## TiSi$_{2}$O$_{6}$ in C2, (001) in-plane biaxial strain of +1.5%
r2SCAN+D3(BJ) results
elastic strain energy: 1.255 meV per atom
mean in-plane stress σ$_{∥}$ (positive = tensile): 0.978 GPa